First-principles data

formula, space group, case, method, remark, result
initially unpassivated GaN(10-10) with hydrogen adsorbed to an areal density of 4.1 atoms/nm², -, in-plane supercell area: 0.99 nm2, r2SCAN+rVV10, -, "vacuum potential energy step change from the unmodified surface, relative to the deep-slab potential -0.05 eV"
"TiI4 + GeH2 → Ti(GeH2I)I3 (insertion, gas phase)", -, -, ωB97M-V//ωB97X-D3(BJ), "this method missed its lab check on transition metals' reaction enthalpies; a species has a lower, rearranged form", "molar reaction enthalpy ΔrH at T = 298 K -119.7 kJ mol⁻¹; reaction Gibbs free energy (T = 100 °C, p = 1 bar) -66.4 kJ mol⁻¹; reaction Gibbs free energy (T = 200 °C, p = 1 bar) -51.3 kJ mol⁻¹; reaction Gibbs free energy (T = 300 °C, p = 1 bar) -36.2 kJ mol⁻¹; reaction Gibbs free energy (T = 400 °C, p = 1 bar) -21.1 kJ mol⁻¹"
a Mo vacancy near the interface of amorphous HfO2 on monolayer MoS2, -, "3.0 Å into the monolayer MoS2 from interface 1, at a site bonded to 6 S", TASK, one site in one model; one charge is only metastable; the carrier is trapped on other atoms nearby; not converged with the cell's size; the same calculation in HSE06 missed its lab check, defect level (-2/-3) above the valence band edge of monolayer MoS2 2.15 eV
amorphous HfO2 with 6.7 OH per nm², -, "N atom (in C8H24N4Ta; bonded to 2 C and Ta, and to Hf of the surface) of the adsorbed product of the step O-H* + Ta(NMe2)5 → O-Ta(NMe2)4* + HNMe2, coverage 0.84 per nm²", r2SCAN ΔSCF on r2SCAN+rVV10 geometries, "its lab check passed, but had no case like this; one small patch, and a learned potential made the glass; the product may have lower forms", "N 1s BE (vs. E_vac of the adsorbate-free surface, one-point calibration to experiment) 402.85 eV"
gaseous ZrCl2(OiPr), -, name: dichloro(isopropoxo)zirconium, binary-encounter-Bethe (BEB) theory on G0W0 levels//ωB97X-D3(BJ), not checked against measurements, total EI cross section (8 eV) 0.0983 Å²; total EI cross section (10 eV) 0.393 Å²; total EI cross section (12 eV) 0.848 Å²; total EI cross section (15 eV) 3.50 Å²; total EI cross section (20 eV) 8.53 Å²; total EI cross section (30 eV) 15.3 Å²
Ag, Fm-3m, "Cu on Ag's site at the coherent twin boundary on (111), relative to its site in the bulk", RPBE on rescaled r2SCAN geometries (VASP), not checked against measurements, segregation energy in a hexagonally stacked layer 0.0 Å from the fault centre 0.002 eV; segregation energy in a cubic-stacked layer 2.4 Å from the fault centre 0.002 eV
beta-Ga2O3, No. 12, "nearest-neighbor Al_Ga–Li_Ga pair, charge -1, spin 1/2, on the Ga site with 4 O at a mean 1.84 Å and the Ga site with 6 O at a mean 2.00 Å, about C1 symmetry, nucleus: O with 2 Ga at 1.78 to 1.84 Å and 1 Li at 1.83 Å, 2.94 Å from the atom with the most spin", hybrid DFT (HSE06), -, isotropic ¹⁷O hyperfine constant A_iso -2.96 MHz; electron–nuclear dipolar coupling constant T for ¹⁷O (A∥ = A_iso + 2T) -3.29 MHz; ¹⁷O quadrupolar coupling constant CQ -5.89 MHz; EFG asymmetry (Vxx − Vyy)/Vzz 0.64; site spin magnetisation (Voronoi-cell integration) 0.017 electrons; integrated s spin density inside the atomic PAW sphere 0.001 electrons
MeOH adsorbed on β-Si3N4(0001) with 6.0 Cl and 6.0 NH per nm², -, "non-dissociative adsorption, θ = 0.67 nm⁻²", RPBE-D3//r2SCAN+rVV10, not checked against measurements, adsorption energy E_ads (negative = exothermic) -0.22 eV
ferroelectric o-phase (Pca21) Hf0.5Zr0.5O2 (001) layer between two grounded W (110) contacts, -, "8 cation planes thick, ordered alloy, bcc W strained to fit the film, single domain, polarization counted from cubic fluorite, with Si in place of all the outermost cations at its top interface", RPBE on r2SCAN+rVV10 geometries, "not checked against measurements; an interface reacted; such voltages were far off in lab checks, mostly with the wrong sign", "built-in voltage Vbi (top minus bottom electron barrier, D = 0) -0.13 V"
interstitial H atom in the vicinity of the a-ZrO2/a-Al2O3 interface, -, "on the a-Al2O3 side, 1.4 Å from interface 2, bonds: 1 O at charge +1, 1 Zr at charge -1", HISS, "one site in one model; a metastable level in HSE06; includes a wider rearrangement of the stack; the H stays a proton, with its electrons on the stack's own atoms; its depth differs with its charge; the same calculation in HSE06 missed its lab check", (+1/0) charge transition level above the a-ZrO2 VBM 5.51 eV
short-circuited capacitor of tetragonal P4mm PbTiO3(001) with O-terminated IrO2(110) electrodes, -, "11 cation planes thick, ending in TiO2, rutile IrO2 strained to fit the film, abrupt single-domain model, planes counted from the interface that the polarization points away from", r2SCAN+rVV10, not checked against measurements; an electrode reconstructed, layer-averaged cation Bader charge (cation layer 1) 2.24 e; layer-averaged cation Bader charge (cation layer 2) 1.43 e; layer-averaged cation Bader charge (cation layer 3) 2.28 e; layer-averaged cation Bader charge (cation layer 4) 1.43 e; layer-averaged cation Bader charge (cation layer 5) 2.29 e; layer-averaged cation Bader charge (cation layer 6) 1.43 e
"SiO2(101) (α-cristobalite, 4.9 single silanols/nm²)", -, "reaction OH* + EtOH → OEt* + H2O (surface group's replacement), computational cell spanning 1.63 nm^2", transition-state theory on HSE06-D3(BJ)//r2SCAN+rVV10, not checked against measurements, common logarithm of the rate coefficient in s⁻¹ for reaction from the adsorbed state at T = 300 °C -0.5; common logarithm of the rate coefficient in s⁻¹ for reaction from the adsorbed state at T = 400 °C 1.4
gas-phase dissociative ionization e⁻ + AlMe2(CH2SiMe3) → AlMe2 + CH2SiMe3⁺ (rearranged) + 2 e⁻, -, -, CCSD(T)//ωB97X-D3(BJ), not checked against measurements, thermochemical threshold at 0 K 10.14 eV
isolated Mg adatom at the A step of stepped Ni(111) (square microfacet), -, -, RPBE, the same calculation in r2SCAN+rVV10 missed its lab check on metal adatoms, "adsorption energy at the base of the step, with respect to an isolated atom (negative means binding) -2.413 eV"
"Sn-doped InSb (F-43m, 9.0×10²⁰ cm⁻³, 6.25% of In sites substituted)", -, "periodically repeated neutral impurity, at the pure host's r2SCAN+rVV10 lattice constants, SOC not included", TASK on r2SCAN geometries, the same calculation in HSE06 missed its lab check, calculated bandgap shift of the undoped host with the same number of added electrons and a uniform compensating background -0.018 eV
anatase TiO2, I41/amd, "vanadium (V, which isn't a vacancy) on Ti's site, net spin 1 μB at charge 0 and 2 μB at charge -1", DFT (r2SCAN), from an extrapolated curve; such values missed their lab check, "E(q = -1, Req of q = 0) − E(q = -1, Req of q = -1) 0.56 eV; dimensionless Huang–Rhys coupling constant S for the defect relaxing in charge state -1 from its charge 0 geometry 10"
clean Co(0001) surface, -, "Cl atom (bonded to Al, and to 2 Co of the surface) of intact adsorbed AlMe2Cl, θ = 1.19 nm⁻²", r2SCAN ΔSCF on r2SCAN+rVV10 geometries, "not checked against measurements; partly dissociated, with a bond stretched by over 18%; at best metastable, as a reacted form is lower", "core-level Cl 2p3/2 binding-energy shift (relative to Cl bonded to Al in gaseous AlMe2Cl, after adding the adsorbate-free surface's work function) -1.50 eV; initial-state part of the Cl 2p3/2 shift (relative to Cl bonded to Al in gaseous AlMe2Cl, after adding the adsorbate-free surface's work function) 1.66 eV; final-state (screening) part of the Cl 2p3/2 shift (relative to Cl bonded to Al in gaseous AlMe2Cl, after adding the adsorbate-free surface's work function) -3.16 eV"
amorphous In-Zn-O with In:Zn = 2:1, -, "O atom (bonded to 3 In and 1 Zn; 2.84 Å from the defect) at interstitial H (charge +1; as a hydroxyl; nearest metals In at 2.6 Å, In at 2.7 Å, In at 2.8 Å, In at 2.9 Å and In at 3.0 Å)", HSE06 on r2SCAN geometries, "such values missed their lab check; a learned potential made the glass; the sign means little, as η is near 1", C_Q(¹⁷O) -3.32 MHz
clean W(110) surface, -, "surface W atom (bonded to H and 10 W, and to Si of the adsorbate; level with the adsorbate-free surface's top heavy atom; one of 4 alike) beside intact adsorbed Si2H6, θ = 0.88 nm⁻²", r2SCAN ΔSCF on r2SCAN+rVV10 geometries, "its lab check passed, but had no case like this; partly dissociated, with a bond stretched by over 18%; at best metastable, as a reacted form is lower", "EB(W 4f7/2) (EF = 0, calibrated to one experimental line) 31.06 eV; EB(W 4f7/2) − EB(substrate W 4f7/2) -0.33 eV; initial-state part of BE(W 4f7/2) − BE(substrate W 4f7/2) -0.23 eV; relaxation contribution to the W 4f7/2 chemical shift with respect to the substrate peak -0.10 eV"
bixbyite In2O3, Ia-3, "Tc on In's site, on the In site with 6 O neighbours at a mean 2.19 Å, net spin 1 μB at charge +3 and 2 μB at charge +2", DD-r2SCAN, -, "mass-weighted structural difference ΔQ = (Σ mi ΔR_i²)^½ between charge states +3 and +2 2.33 amu^½ Å; max. atomic displacement, +3/+2 0.18 Å"
ordered PbZr0.5Ti0.5O3, No. 160, Ir_Ti defect, DFT (r2SCAN), the spin is unsure; this charge state isn't settled, "local magnetic moment on the Ir atom in charge state +4, within its PAW sphere 0.73 μB"
reaction Ir(C2H4)2(acac)* → Ir(C2H4)(acac)* + C2H4* on Ir(111) precovered with 15.5 Zn per nm², -, "1.61 nm² cell, acac: acetylacetonate", harmonic transition-state theory on RPBE//rev-vdW-DF2, "may be too fast, as any rise to the separated fragments isn't counted", log10 of the probability of reaction per surface impingement from the gas at 300 °C -20.8
tantalum nitride (Ta4N3), No. 139, "Ga_Ta defect, ordered-vacancy NaCl-type structure, most stable of the symmetry-inequivalent sites", DFT (r2SCAN), not checked against measurements; the ideal crystal is unstable in this method, "Ga impurity formation energy, referenced to bulk Ga and bulk Ta 2.22 eV"
Al2MgO4 spinel, -, W_Al defect, hybrid DFT (HSE06), -, emission bandwidth at 300 K for hole capture by a center of charge 0 0.76 eV
nickel silicide (Ni3Si), No. 221, "Cl_i defect, p(Cl2) = 1 bar, compound formation neglected", r2SCAN+rVV10 on rescaled r2SCAN geometries, "not checked against measurements; the small cell strains the interstitial, raising its energy", common logarithm of the equilibrium Cl-to-host atom ratio in solid solution at 100 °C -92.8; common logarithm of the equilibrium Cl-to-host atom ratio in solid solution at 400 °C -53.1; common logarithm of the equilibrium Cl-to-host atom ratio in solid solution at 800 °C -34.7
acid hydrolysis of the Ge–Si bond in the SiGe cluster model GeH3-SiH3 by aqueous H3O⁺, -, "3 additional explicit water molecules, 1 M etchant, direct pathway without adduct formation", PBE0-D3(BJ)/SMD//B3LYP-D4, this method missed its lab check; the change with temperature is unreliable; ωB97M-V's barriers for Ge and SiGe are far above those from measured etch rates, log10 of the Eyring rate constant per bond (s⁻¹) at 80 °C and 1 M etchant -17.4; log10 of the Eyring rate constant per bond (s⁻¹) at 160 °C and 1 M etchant -13.3
amorphous In-Ga-O with In:Ga = 1:5, -, "O atom (bonded to 3 Ga at 1.81 to 1.89 Å), no defects, quench #8", LAK on r2SCAN geometries, such values missed their lab check; a learned potential made the glass, C_Q(¹⁷O) 4.48 MHz
"vapor-phase protonolysis of Sb(N(CH3)2)3 with N2H4, yielding Sb(N(CH3)2)2(NH2NH) + HN(CH3)2", -, -, PW6B95-D3(BJ)//ωB97X-D3(BJ), -, molar reaction enthalpy ΔrH at T = 298 K 2.8 kJ mol⁻¹
amorphous Ga-Zn-O with Ga:Zn = 5:1, -, "O atom (bonded to 2 Ga and 1 Zn; 2.76 Å from the defect) at an O vacancy with one H 2.4 Å away (charge -1; as H on metal; the missing O was bonded to 3 Ga; the metals nearest to the vacant site are Ga at 1.5 Å, Ga at 1.7 Å, Ga at 2.1 Å, Ga at 3.1 Å and Zn at 3.4 Å)", DFT (r2SCAN), "not checked against measurements; a learned potential made the glass; metals trap two of the electrons; without the cell's charged background, about 0.2 eV higher per unit of positive charge; with the core hole its sign may differ", "ΔEB(O 1s, initial state) with respect to the pristine-film O average -0.45 eV; initial-state O 1s core-level binding energy shift relative to the same atom in the defect-free structure -0.02 eV"
an extra Sn atom in amorphous ZrO2, -, "charge 0, mean over cells' lowest sites", DD-PBE0 on r2SCAN geometries, not checked against measurements; a learned potential made the glass, E_sol vs. isolated Sn atom -0.19 eV
Cu-Pd compound CuPd, No. 221, "under uniaxial tension along [111], all other stress components relaxed", DFT (r2SCAN), this method missed its lab check; in r2SCAN an instability sets in before the peak, ideal tensile strength (first maximum of the true stress) 16.8 GPa; ratio of theoretical strength to Young's modulus (σth/E) 0.070
SiH3SiH2SiH2 adsorbed on Si-terminated PtSi(011) (axes b < a < c) precovered with 3.8 CH3 per nm², -, periodic surface cell of 1.58 square nanometres, rev-vdW-DF2, -, d_min(Si_ads-Si_surf) 2.35 Å; maximum Si-H bond length within the adsorbate 1.50 Å; Si-Si bond length of the adsorbed species 2.36 Å